Calculated properties

[LDA against the same mixture relaxed again] fluorite-type PtIn2, compare: mixture: ΔE_LDA vs. competing-phase mixture = -28 meV per atom